With isotropic Eliashberg theory in r²SCAN, we obtain for MoRu₇ (#187) a superconducting temperature by isotropic Eliashberg theory in r2SCAN of 2.6 K.